Calculated properties

Si(OSiH3)F2–OSiH3 + H2O (aqueous Si–O cleavage, SiO2 cluster model), no additional explicit H2O molecules, 1 mol/L etchant, direct route without an adduct
functional: LC-ωPBE-D3(BJ)/SMD//B3LYP-D4
remark: this method missed its lab check
Gibbs free energy barrier at 25 °C (largest rise from the reactants or any preceding minimum): 124.4 kJ mol⁻¹
log10 k (Eyring, per bond, k in s⁻¹, 25 °C, pure water): -9.0

α-cristobalite SiO2(101) surface with a single-silanol density of 4.9 nm⁻², reaction O-GeH3* + O3 → O-GeH2(OOOH)* (oxidant's insertion; following O-H* + Ge2H6 → O-GeH3* + GeH4; the grafted Ge is bonded to one O of the surface; GeH3 = germyl), A = 1.63 nm² per surface cell
functional: transition-state theory on r²SCAN+rVV10
remark: not checked against measurements; one determinant describes ozone poorly
log10 of the reaction rate per free site in s⁻¹ from the gas at 1 Torr and 100 °C: 3.8
log10 of the reaction rate per free site in s⁻¹ from the gas at 1 Torr and 200 °C: 3.4
log10 of the reaction rate per free site in s⁻¹ from the gas at 1 Torr and 300 °C: 3.1
log10 of the reaction rate per free site in s⁻¹ from the gas at 1 Torr and 400 °C: 2.9
log10 k (s⁻¹) for barrier crossing from the adsorbed state, 100 °C: 9.8
log10 k (s⁻¹) for barrier crossing from the adsorbed state, 200 °C: 10.1

amorphous In-Zn-O with In:Zn = 1:1, O atom (bonded to 1 In and 3 Zn; 3.10 Å from the defect) at an O vacancy with one H 2.3 Å away (charge -1; as H on metal; the missing O was bonded to 1 In and 3 Zn; the metals nearest to the vacant site are In at 1.5 Å, Zn at 1.7 Å, Zn at 1.9 Å, Zn at 2.4 Å and Zn at 3.4 Å)
functional: HSE06 on r²SCAN geometries
remark: such values missed their lab check; a learned potential made the glass; it may ionize in a larger cell; metals trap two of the electrons, and in HSE06 such forms are almost never as stable as charge +1
NQCC C_Q for ¹⁷O: -2.36 MHz

alpha-aluminum(III) oxide, Si-Si pair (Si(Al)–Si(Al)), charge -1, spin 1/2, about C3 symmetry, nucleus: Al with 6 O at 1.84 to 2.01 Å, 4.37 Å from the atom with the most spin, mean of 3 alike
functional: HSE06
remark: this charge is never the stable one; the isotropic part lacks core polarization
²⁷Al principal hyperfine constant Aii (smallest in magnitude): 7.30 MHz
intermediate-magnitude principal component of A(²⁷Al): 7.52 MHz
largest-magnitude principal value of the ²⁷Al hyperfine tensor: 9.39 MHz

α-gallium mononitride, S-Ca pair (S(N)–Ca(Ga)), minimum-energy configuration at every charge state
functional: DD-r²SCAN
remark: not checked against measurements
relaxation volume ΔV_rel of the 0 charge state: 22.2 Å³
rate of change of formation energy with (001) in-plane biaxial tensile strain at charge 0: -550 meV/%
strain derivative of the defect formation energy under uniaxial tension along [100], charge state 0: -185 meV/%

aluminium arsenide in F-43m, biaxial tension, εxx = εyy, σzz = 0, z ⊥ (110)
functional: r2SCAN
small-strain biaxial modulus: 162 GPa

V_O with 2 N substituting for 2 adjacent O, near the amorphous La2O3/amorphous SiO2 interface, 1.8 Å deep in a-La2O3, measured from interface 1
functional: HISS
remark: one site in one model; the glass itself may hold the carrier; the defect moves or rebonds away from this site; includes a wider rearrangement of the stack; the same calculation in HSE06 missed its lab check
E(0/-2) − EV, with EV of amorphous La2O3: 5.07 eV

added Ga atom in a-LaAlO3, ground-state site in each structural model, averaged over models
functional: r2SCAN
remark: not checked against measurements; a learned potential made the glass; charge or spin leaves the guest in some cells
charge-state transition level (1+/0) referenced to the VBM: 3.62 eV

a shorted capacitor of polar (Pca21) ZrO2 (001) between Ti-ended TiN(111) electrodes, 8 cation planes thick, rock-salt TiN strained to fit the film, abrupt single-domain model, polarization counted from cubic fluorite, with 1/2 O removed and 1/2 F added for each outermost cation at its top interface, polarized away from the top interface
functional: LDA on r²SCAN+rVV10 geometries
remark: the same calculation in HSE06 missed its lab check; a band edge is near the Fermi level in r2SCAN+rVV10, so carriers may spill into the film; electrons in the film probably pin an interface's barrier
Φn (P pointing away from the interface): 0.61 eV
n-type SBH (polarization into the interface): 0.25 eV
hole SBH at the interface on the tail side of the polarization vector: 3.22 eV
p-type SBH (polarization into the interface): 3.58 eV

reaction of PtF6(g) with 3 H2O(g) to give Pt(s), 3/2 O2(g) and 6 HF(g)
functional: r²SCAN+rVV10//rev-vdW-DF2
remark: this method missed its lab check, putting depositions too far uphill
ΔE_elec of reaction: -1.33 eV
free energy of reaction, ΔGr, at 200 °C and a partial pressure of 1 bar for each gas: -3.76 eV
free energy of reaction, ΔGr, at 300 °C and a partial pressure of 1 bar for each gas: -4.23 eV
free energy of reaction, ΔGr, at 400 °C and a partial pressure of 1 bar for each gas: -4.70 eV

4H-carborundum, C-Sc pair (C(i)–Sc(Si)), 4H polytype, charge -1, on the Si site with 4 C at 1.88 to 1.89 Å and the C site with 4 Si at 1.89 Å, atom: C with 3 Si at 1.80 to 1.81 Å and 1 Sc at 2.14 Å, 2.1 Å from the defect
functional: r²SCAN ΔSCF
remark: such values missed their lab check
carbon 1s core-electron binding energy minus its value at the same site in the defect-free lattice: -1.79 eV
C 1s binding energy minus its site-averaged value in the defect-free lattice: -1.81 eV
initial-state C 1s binding-energy shift with respect to the corresponding site in the pristine crystal: -1.73 eV
ΔEB(C 1s) due to final-state effects (vs. the same site in the pristine host): -0.06 eV

bare Cu(100), surface Cu atom (bonded to 8 Cu, and to Cl and Zr of the adsorbate; 0.1 Å above the adsorbate-free surface's top heavy atom; one of 4 alike) beside intact adsorbed ZrCl4, coverage 0.99 per nm²
functional: r²SCAN ΔSCF on r²SCAN+rVV10 geometries
remark: its lab check passed, but had no case like this
Cu 2p3/2 BE (vs. EF, one-point calibration to experiment): 932.51 eV
Cu 2p3/2 core-level shift with respect to the substrate line: -0.29 eV
Cu 2p3/2 CLS in the initial-state approximation, relative to the substrate peak: -0.44 eV
final-state contribution to the Cu 2p3/2 core-level shift relative to the substrate peak: 0.15 eV

a-HfO2 with OH coverage of 6.7 nm⁻², Si atom (bonded to 3 H and N) of intact adsorbed SiH3(NMe2), 0.84 nm⁻² coverage
functional: HSE06 ΔSCF on r²SCAN+rVV10 geometries
remark: not checked against measurements; one small patch, and a learned potential made the glass
core-level Si 2p3/2 binding-energy shift (relative to Si bonded to 3 H and N in gaseous SiH3(NMe2)): -0.75 eV

Ir(111) slab with a p(2×2) array of O adatoms in threefold fcc positions (¼ monolayer), C atom (bonded to 3 H and Si; one of 3 alike) of intact adsorbed SiMe3F, 0.98 nm⁻² coverage
functional: r²SCAN on r²SCAN+rVV10 geometries
remark: the hole is probably overscreened in this small cell
Bader charge of C with the core hole (hole charge included): -1.42 e
Bader electrons gained by the adsorbate upon core-hole creation (overestimates the charge transfer): 0.15

amorphous In-Ga-Zn oxide (In:Ga:Zn = 5:1:3), O atom (bonded to 4 In at 2.07 to 2.34 Å), defect-free, quenched sample 5
functional: LAK on r²SCAN geometries
remark: such values missed their lab check; a learned potential made the glass
NQCC C_Q for ¹⁷O: 3.42 MHz

OH-terminated anatase TiO2(001) (4.7 terminal OH nm⁻²), Ti atom (in C6H18N3O3Ti; bonded to 3 N, and to O of the surface) of the adsorbed product of the step O-Ti(NMe2)3* + O3 → O-Ti(NMe2)2(NMeCH2-OOOH)* (earlier: Ti(NMe2)4 binds at O-H and loses NMe2 as HNMe2), 0.78 nm⁻² coverage
functional: r²SCAN+rVV10
remark: the real surface's full reconstruction is left out; the product may have lower forms
shortest Ti-N bond distance: 1.87 angstrom
longest Ti–N bond length: 1.94 angstrom
Ti–O bond length to the surface: 1.89 angstrom
z coordinate relative to the highest non-hydrogen atom of the slab without adsorbate: 1.9 angstrom